{"formula": "Cs2SnO3", "sg": "Cmcm", "xc": "r2SCAN+rVV10", "cell volume per atom [Å³/atom]": 20.9}
{"formula": "NbPb7S2", "sg": "P-6m2", "xc": "r2SCAN+rVV10", "cell volume per atom [Å³/atom]": 26.9}